Q: What does r2SCAN on r2SCAN+rVV10 geometries give for a Pca2_1 ZrO2 (110) slab in vacuum (8 cation layers) (polar axis along c, 1 H2O adsorbed on each surface per 37 Å² cell) (remark: not checked against measurements; sensitive to the arrangement of H)?
A: The magnitude of the difference between its faces' vacuum levels is 0.01 eV.

Q: What does HSE06 on r2SCAN+rVV10 geometries give for an unsupported 6-cation-layer HfO2 (100) slab cleaved from the antipolar Pbca phase (orientation given for a 10.0 × 5.2 × 5.0 Å bulk cell, each surface carrying 2 adsorbed HF per 26 Å²) (remark: not checked against measurements; sensitive to the arrangement of H)?
A: The magnitude of the difference between its faces' vacuum levels is 0.00 eV and the change in ionisation energy from the bare film (from the bulk band edge, mean of both faces) is 0.23 eV.

Task: estimate the PBEsol on r2SCAN+rVV10 geometries result for a free-standing (112) film of 8 cation layers cut from tetragonal (P42/nmc) Hf0.5Zr0.5O2 (indexed on a 3.6 × 3.6 × 5.2 Å cell, Hf and Zr in alternate planes, with 4 H2O taken up on each face per 37 Å² cell) (remark: not checked against measurements; it may have no barrier to the lower form; sensitive to the arrangement of H; only metastable).
Answer: magnitude of the difference between its faces' vacuum levels 0.00 eV